Formula & Symmetry & Theory & Result & measured \\
\hline
tetragonal Ca$_{2}$NbNi$_{3}$As$_{4}$ & P-4m2, #115 & r2SCAN & DOS(E$_{F}$) 0.50 per eV per atom & - \\
monoclinic IrPSe & P2$_{1}$/c, #14 & r2SCAN & convex hull distance ΔE$_{hull}$ 27 meV/atom; cohesive energy (E$_{coh}$) 5.08 eV per atom; crystallographic density D$_{x}$ 9.77 g/cm3; formation energy with SOC -0.721 eV per atom & IrPSe (pyrite type, P213): density 10.3 g/cm³ (298 K, ordered, X-ray density) \\
rhombohedral Sc$_{2}$HfRh$_{4}$Zn & R-3m, #166 & r2SCAN & ρλ along the worst axis 28.6 ×10⁻¹⁶ Ω m² & - \\
orthorhombic La$_{4}$ON$_{3}$ & Cmmm, #65 & r2SCAN & energy width ΔE of the hyperbolic window 0.00 eV; average interband ε₂ between 800 and 2500 nm 0.33 & - \\
tetragonal Rh$_{4}$PdBe$_{5}$ & P4/mmm, #123 & r2SCAN & interband imaginary permittivity ε″ at 3 eV 11; interband imaginary permittivity ε″ at 5 eV 6.4 & - \\
LaPdHg & P-62m & r2SCAN & La 5d contribution to N(E$_{F}$) in states per eV per La atom 1.10; La 4f contribution to N(E$_{F}$) in states per eV per La atom 0.15; Pd 4d contribution to N(E$_{F}$) in states per eV per Pd atom 0.13; Hg 5d contribution to N(E$_{F}$) in states per eV per Hg atom 0.019 & - \\
rhombohedral Sc$_{2}$Zr$_{2}$Ir$_{3}$ & R-3m, #166 & r2SCAN & elastic stiffness C11 252 GPa; elastic stiffness C12 116 GPa; elastic stiffness C13 113 GPa; elastic stiffness C33 204 GPa; elastic stiffness C44 78.1 GPa; elastic stiffness C14 23.2 GPa & - \\
C6H6Cl3N3O2 & P21/c & r2SCAN+rVV10 & formation enthalpy -0.3 eV per atom & - \\